First-principles data

crystal; system; functional; remark; IAO atomic charge of carbon in the electronic ground state [e]
SiO2/4H-SiC stack with (0001) and (000-1) interfaces; "C atom (bonded to 1 C at 1.57 Å and 3 Si at 1.92 to 1.94 Å; 1.7 Å from the defect's centre; 5.9 Å into the 4H-SiC from the interface at the C face (000-1) of 4H-SiC) at a Si vacancy (charge +1; spin moment 1 μB; 6.4 Å into the 4H-SiC from the interface at the C face (000-1) of 4H-SiC) in a stack"; HSE06; "one small model of the interface; atoms move off their sites"; -0.75